Simulation summary

formula	space group	case	functional	remark	result
YVO3	P21/c	-	r2SCAN+U shifted to the HSE06 gap	-	RI at 589 nm (along b) 2.17; RI at 589 nm (3° from the c axis) 2.18; 589 nm index of refraction with vibration direction approximately normal to (100) 2.35
CuAlSeS	I2_12_12_1	-	DFT-r2SCAN	signs depend on the cell's orientation	lattice-mediated part of the Pockels coefficient r41 0.63 pm/V; lattice-mediated part of the Pockels coefficient r52 0.62 pm/V; lattice-mediated part of the Pockels coefficient r63 0.56 pm/V
1L BiOBr on a TaC(100) electrode	-	-	r2SCAN+rVV10 with HSE06 band edges	this method failed a lab check: a barrier's change between two contacts, against spectra	n-type barrier height -0.678 eV
Ba2Mg2Sb3	C2/m	holes	r2SCAN with spin–orbit coupling	The undoped crystal's own electrons and holes change the coefficient by 10 μV/K or more up to 10¹⁸ per cm³ at 600 K and up to 10¹⁹ at 900 K, and the second set's often at heavier doping and lower temperature too. Those values hang on the gap, and on giving electrons and holes the same relaxation time. r2SCAN usually makes a gap too narrow. HSE06 gives these bands a gap of 0.68 eV	Seebeck coefficient S at T = 300 K and doping concentration 1e+21 cm⁻³ -3 μV K⁻¹
Na4UZr3Te8	R-3m	-	r2SCAN+rVV10	-	avg. Bader vol. (Na) 9.8 Å^3; avg. Bader vol. (U) 23.1 Å^3; avg. Bader vol. (Zr) 16.5 Å^3; avg. Bader vol. (Te) 43.5 Å^3
TiCoZn2	P2_1/m	-	r2SCAN with spin–orbit coupling	-	orbital moment per Ti atom for M ∥ [−0.44 0 1] -0.006 μB; orbital moment per Co atom for M ∥ [−0.44 0 1] 0.055 μB; orbital moment per Ti atom for M ∥ [1 0 0.71] -0.010 μB; orbital moment per Co atom for M ∥ [1 0 0.71] 0.059 μB
Bi4Te5S	Cm	electrons	r2SCAN with spin–orbit coupling	The undoped crystal's own electrons and holes change the coefficient by 10 μV/K or more up to 10¹⁹ per cm³ at 300 K, up to 10¹⁹ at 600 K and up to 10²⁰ at 900 K, and the second set's often at heavier doping and lower temperature too. Those values hang on the gap, and on giving electrons and holes the same relaxation time. r2SCAN usually makes a gap too narrow. HSE06 gives these bands a gap of 0.04 eV	Seebeck coefficient S at T = 900 K and doping concentration 1e+18 cm⁻³ -2 μV K⁻¹; Seebeck coefficient S at T = 900 K and doping concentration 1e+19 cm⁻³ -16 μV K⁻¹
Fe3NiIr2	Cmmm	-	DFT-r2SCAN	-	Ir quadrupolar coupling constant CQ (absolute value) 150 MHz; highest NQR transition frequency for Ir 75.3 MHz
Sc2CoIr	P4/mmm	193Ir Mössbauer parameters	DFT-r2SCAN	-	ΔEQ(Ir) -0.08 mm/s; principal component of the electric field gradient at the iridium site -0.49 ×10²¹ V/m²; EFG asymmetry parameter η at the Ir site 0.00
Ba12P5N2	C2/m	-	r2SCAN+rVV10	-	magnetic moment 0.00 μB/atom
Ti8C5	R-3m	-	DFT-r2SCAN	-	product of resistivity and electron mean free path along the least favourable axis 209 ×10⁻¹⁶ Ω m²
U2N2Te	I4/mmm	-	DFT-r2SCAN	-	product of resistivity and electron mean free path along the least favourable axis 169 ×10⁻¹⁶ Ω m²; degree of transport spin polarisation 100 %
Nb3V3Pt2	R32	-	DFT-r2SCAN	-	principal component of the electric field gradient at the platinum site 0.39 ×10²¹ V/m²; EFG asymmetry parameter η at the Pt site 0.79
TiFeIr6	P4/mmm	-	r2SCAN with spin–orbit coupling	-	orbital magnetic moment of iron with spins along the a axis 0.088 μB
SrAuAl4Ge2	R-3m	197Au Mössbauer parameters	DFT-r2SCAN	-	ΔEQ(Au) -0.84 mm/s; principal component of the electric field gradient at the gold site -7.92 ×10²¹ V/m²; EFG asymmetry parameter η at the Au site 0.00
Mg3Au	P63cm	-	DFT-r2SCAN	-	lowest plasmon frequency 9.90 eV